Task: estimate the DFT (PBEsol) result for the (101) CsMn2P2 surface [I4/mmm] (7.3 Å film).
Answer: γ_surf 1.0 J m⁻²

Q: What does DFT (PBE) give for the (10-10) Cd3In surface [R-3m] (5.8 Å film)?
A: The work function is 3.9 eV.

Q: What does PET-MAD-S 1.6+D3(BJ) (machine-learned potential) give for BiSbTe3 [P2/m]?
A: The volume is 34 Å3/atom.

Q: What does DFT (PBE) give for the (001) surface of IrTe2 [Pa-3] (9.8 Å film)?
A: The γ_surf is 0.4 J m⁻².